First-principles data

PBEsol on rescaled r2SCAN geometries gives an unsupported 0.7-nm-thick nanosheet with (10-10) faces, made of Ru (space group P63/mmc, no. 194) (6 atomic layers thick, outermost Ru layer on each side 0.78 Å from the subsurface layer before relaxation) (remark: this method missed its lab check on elements' work functions) a work function of 4.94 eV. r2SCAN+rVV10 predicts that the etch step (*NH)(*O)2SiF + H(g) → (*O)2SiHF + *NH• (H• breaking the Si-N back bond, from the Si side; NH in place of one of the site's O neighbours) on α-cristobalite SiO2(101) with 4.9 Q3 silanols per nm² (1.63 nm² surface cell) (remark: this method missed its lab check on barriers; semilocal DFT tends to lower or remove radicals' barriers; the product is barely a minimum; the saddle may be that of another motion) has an activation energy of the reverse reaction of 0.03 eV. DFT (r2SCAN) gives an O atom (bonded to 2 In and 2 Zn; 3.43 Å from the defect) at interstitial H (charge -1; as a hydroxyl; nearest metals Ga at 2.6 Å, Ga at 2.7 Å, Zn at 2.8 Å, In at 2.9 Å and In at 3.0 Å) in low-density a-InGaZnO4 (ρ = 5.53 g/cm³) (remark: not checked against measurements; a learned potential made the glass; metals trap two of the electrons, and in HSE06 such forms are almost never as stable as charge +1; includes a lasting rearrangement of the glass; without the cell's charged background, about 0.2 eV higher per unit of positive charge; with the core hole its sign may differ) an initial-state ΔBE(O 1s) vs. the O mean in the defect-free film of 0.14 eV and a defect-induced initial-state shift in the O 1s binding energy of the same atom of -0.23 eV. r2SCAN+rVV10 predicts that a ferroelectric Pca2_1 Hf0.5Zr0.5O2(001) film sandwiched between Ti-terminated TiN(111) electrodes under short-circuit conditions (8 cation planes thick, ordered alloy, rock-salt TiN strained to fit the film, abrupt single-domain model, polarization counted from cubic fluorite, with 1/2 O added for each outermost cation at its top interface, polarized toward the top interface, at the interface that the polarization points toward) (remark: not checked against measurements; the film reconstructed here) has a N_contacts/A for O(film)–Ti(electrode) of 30.3 per nm², a minimum O(film)–Ti(electrode) interatomic distance d_min of 2.04 Å, a mean contact distance between the film's oxygen and the electrode's titanium atoms of 2.20 Å, a N_contacts/A for Zr(film)–Ti(electrode) of 12.6 per nm², a minimum Zr(film)–Ti(electrode) interatomic distance d_min of 2.98 Å and a mean contact distance between the film's zirconium and the electrode's titanium atoms of 3.34 Å. optB88-vdW//rev-vdW-DF2 predicts that WO(C2H4)Cl3* → WOCl3* + C2H4* on W(110) (remark: this method puts whole depositions too far uphill; a bond is so stretched that an adsorbate may be little more than its pieces) has an energy of reaction with all species adsorbed separately of -1.01 eV. a collision-limit estimate on PBE0-D3(BJ) gives the gas-phase reaction SiMe3(OCH2CF3) → SiMe3 + OCH2CF3 (remark: not checked against measurements) a maximum possible log10 k∞ at 200 °C, k∞ in s⁻¹ of -32.1, a maximum possible log10 k∞ at 300 °C, k∞ in s⁻¹ of -23.0 and a maximum possible log10 k∞ at 400 °C, k∞ in s⁻¹ of -16.7. ωB97M-V//ωB97X-D3(BJ) gives the dissociation of gas-phase IrO⁺ into Ir⁺ and O (remark: not checked against measurements; a ground state's spin is unsure) a ΔE_diss(0 K) of 4.04 eV. transition-state theory on HSE06-D3(BJ)//r2SCAN+rVV10 predicts that butylphosphonic acid adsorbed on OH-covered Cu2O(100) (5.6 bridging OH per nm²), a model for native Cu oxide (A = 1.43 nm², P = 10 Pa) (remark: not checked against measurements) has a log10(equilibrium coverage) of the molecularly adsorbed species at 250 °C, as a fraction of sites and with reactions neglected of -0.8. r2SCAN+rVV10//rev-vdW-DF2 gives BBB(a) → B2(a) + B(a) on the Si-terminated (111) face of CoSi2 (remark: the same calculation in rev-vdW-DF2 missed its lab check; a pose that displaces a surface atom is lower; the saddle has no imaginary mode on a rigid slab; the surface itself rearranges; a lower path, on which other bonds change too, may exist) a reaction barrier measured from the adsorbed reactant of 0.76 eV. r2SCAN-D4//ωB97X-D3(BJ) gives the polar dissociation of an isolated MoF4 molecule to MoF3⁺ and F⁻ by electron impact (remark: not checked against measurements) a thermochemical reaction threshold ΔE(0 K) of 10.73 eV. RPBE ΔSCF on r2SCAN+rVV10 geometries gives a C atom (bonded to H and 2 C, and to 2 Mo of the surface; one of 2 alike) of intact adsorbed pyrrole on bare Mo(110) (coverage 0.89 per nm²) (remark: its lab check passed, but had no case like this) a C 1s binding energy (referenced to the Fermi level, calibrated to one measured line) of 284.31 eV. transition-state theory on PBE0-D3(BJ) gives the gas-phase reaction GeI4 + H2S → GeI3(SH) + HI (remark: not checked against measurements; the barrier from the reactants' complex may be much higher) a log10(k′/s⁻¹), with k′ the pseudo-first-order rate constant at 100 Pa co-reactant and 200 °C of -9.4, a log10(k′/s⁻¹), with k′ the pseudo-first-order rate constant at 100 Pa co-reactant and 300 °C of -7.2 and a log10(k′/s⁻¹), with k′ the pseudo-first-order rate constant at 100 Pa co-reactant and 400 °C of -5.6.